Simulation summary

According to PBE+D3(BJ), ordered W$_{0.5}$Mo$_{0.5}$Se$_{2}$ (space group P-6m2) has an a-axis length of 3.279 Å, a c of 12.76 Å, a ρ$_{calc}$ of 8.324 g/cm^3, an avg. NN distance r$_{NN}$ of 2.532 Å, a shortest Mo nearest-neighbour distance of 2.528 Å and a largest Mo–ligand distance in the first coordination shell of 2.528 Å.
According to DFT-r2SCAN, Ba$_{2}$TiSnO$_{6}$ (space group Fm-3m) (at 3 GPa) has an a-axis length of 8.086 Å, a ρ$_{calc}$ of 6.749 g/cm^3, an avg. NN distance r$_{NN}$ of 2.161 Å, a shortest Ba nearest-neighbour distance of 2.859 Å, a largest Ba–ligand distance in the first coordination shell of 2.859 Å and a ΔV/V$_{0}$ of -1.688 %.
At the DFT-r2SCAN level, Mg$_{2}$Cu (space group Fddd) (-1% uniaxial strain along [010]) shows an a-axis length of 5.227 Å, a b lattice parameter of 8.859 Å, a c of 18.22 Å, a ρ$_{calc}$ of 3.531 g/cm^3, an avg. NN distance r$_{NN}$ of 2.650 Å and a shortest Mg nearest-neighbour distance of 2.673 Å. Experimentally, Mg2Cu (Fddd) has a = 5.29, c = 18.33 Å (on the paper's own axes).
At the PBE+U level, Na$_{2}$MnVF$_{7}$ (space group Imma) shows an a-axis length of 7.530 Å, a b lattice parameter of 10.76 Å and a c of 7.689 Å.
According to PBE+D3(BJ), NaInBr4 (space group P3m1) (-0.5% uniaxial strain along [11-20]) has an a-axis length of 4.154 Å, a c of 11.10 Å, a ρ$_{calc}$ of 4.596 g/cm^3, an avg. NN distance r$_{NN}$ of 2.873 Å, a shortest Br nearest-neighbour distance of 2.836 Å and a largest Br–ligand distance in the first coordination shell of 3.317 Å.
According to DFT-PBE, alpha-Ta5Si3 (space group I4/mcm) has an a-axis length of 6.561 Å, a c of 11.95 Å, a ρ$_{calc}$ of 12.78 g/cm^3 and an avg. NN distance r$_{NN}$ of 2.575 Å. When it is measured, a = 9.82 Å (T1, tetragonal) and the density is 13.1 g/cm³ (α).
At the DFT-PBEsol level, Ti$_{3}$VSi$_{4}$ (space group Pm) (at 10 GPa) shows an a-axis length of 4.838 Å, a b lattice parameter of 3.558 Å, a c of 6.194 Å, a ρ$_{calc}$ of 4.781 g/cm^3, an avg. NN distance r$_{NN}$ of 2.407 Å and a shortest Ti nearest-neighbour distance of 2.459 Å.
According to DFT-PBEsol, Tl$_{2}$BiSbSe$_{4}$ (space group C2/m) (+2% biaxial strain in the (010) plane) has an a-axis length of 15.24 Å, a b lattice parameter of 4.141 Å, a c of 7.416 Å, a ρ$_{calc}$ of 7.588 g/cm^3, an avg. NN distance r$_{NN}$ of 2.983 Å and a shortest Se nearest-neighbour distance of 2.892 Å.
At the DFT-PBE level, In2Ga3AlN6 (space group P3m1) (+1.6% biaxial strain in the (11-20) plane) shows an a-axis length of 3.350 Å, a c of 16.57 Å, a ρ$_{calc}$ of 5.742 g/cm^3, an avg. NN distance r$_{NN}$ of 1.997 Å, a shortest N nearest-neighbour distance of 1.916 Å and a largest N–ligand distance in the first coordination shell of 2.226 Å.
At the PBE+U level, PbMn$_{3}$O$_{7}$ (space group P2$_{1}$/m) shows an a-axis length of 6.411 Å, a b lattice parameter of 3.867 Å, a c of 10.54 Å and a conventional-cell β of 98.10 °.
According to DFT-PBE, K$_{4}$OI$_{2}$ (space group I4/mmm) has an a-axis length of 5.359 Å, a c of 17.73 Å, a ρ$_{calc}$ of 2.779 g/cm^3, an avg. NN distance r$_{NN}$ of 2.924 Å, a shortest I nearest-neighbour distance of 3.658 Å and a largest I–ligand distance in the first coordination shell of 3.790 Å.
At the DFT-PBEsol level, Co2Ag2In3Al3 (space group Pm) ((001) in-plane biaxial strain of -3%) shows an a-axis length of 5.119 Å, a b lattice parameter of 4.049 Å, a c of 8.198 Å, a ρ$_{calc}$ of 7.418 g/cm^3, an avg. NN distance r$_{NN}$ of 2.489 Å and a shortest Al nearest-neighbour distance of 2.355 Å.